DFT results

| formula | case | theory | remark | final-state energy with products adsorbed, relative to reactants at infinite separation [eV] |
|---|---|---|---|---|
| amorphous HfO2 with 6.7 × 10¹⁴ F atoms/cm² | reaction MoO2Cl2 → MoO2Cl* + Cl* at a full inhibitor layer of butanethiol (bound by BuSH + F* → C4H9S* + HF; 4.2 per nm²), supercell area of 1.19 nm² | r2SCAN+rVV10 | not checked against measurements; one patch of a glass that a learned potential made; other bonds change too; the slab has a lower form | -0.30 |